crystal  space group  case  theory  remark  isotropic component of the ¹⁷⁷Hf hyperfine tensor [MHz]  axial hyperfine constant b of hafnium-177 with A∥ = a + 2b [MHz]
baddeleyite-type HfO2  -  F incorporated on the O sublattice, charge 0, spin 1/2, on the O site with 3 Hf at a mean 2.08 Å, about C1 symmetry, nucleus: Hf with 7 O at 2.04 to 2.25 Å, 3.53 Å from the atom with the most spin  PBEsol on HSE06 geometries  hardly checked against measurements for such a metal; the orbital term is left out, and may be large; the isotropic part lacks core polarization  10.4  -0.38
zircon-type HfSiO4  -  hafnium–oxygen divacancy, charge -3, spin 1/2, about Cs symmetry, nucleus: Hf with 8 O at 2.11 to 2.26 Å, 3.65 Å from the atom with the most spin  r2SCAN on HSE06 geometries  the isotropic part lacks core polarization  31.6  2.15
monoclinic HfZrO4  #7  Al incorporated on the Zr sublattice, polar orthorhombic phase, Hf and Zr in alternate (001) planes, charge +1, spin 1, about C1 symmetry, nucleus: Hf with 7 O at 2.09 to 2.21 Å, 2.17 Å from the atom with the most spin  DD-PBE0 on HSE06 geometries  a lower, rearranged state exists; the isotropic part lacks core polarization  -9.70  -0.40